Pnma NiGe(001) on P6_3/mmc SrCuAs(10-10) / r²SCAN+rVV10 / shortest distance across the interface: 2.38 angstrom / interface dipole Δ: 0.954 eV
Fm-3m Pd(111) on Fd-3m C(111), coincidence cell 2 / r²SCAN+rVV10 / shortest distance across the interface: 2.04 angstrom